At the r2SCAN on r2SCAN+rVV10 geometries level, a surface Mo atom (bonded to 10 Mo, and to N of the adsorbate; 0.1 Å above the adsorbate-free surface's top heavy atom) beside reacted N2O (split into N2 (on Mo) and O (on Mo)) on bare Mo(110) surface (adsorbed at a surface density of 0.89 × 10¹⁴ per cm²) (remark: other products may be lower) shows a ground-state q_Bader(Mo) of 0.30 e and a final-state partial charge on Mo from Bader analysis, including the charge of the core hole of -0.14 e.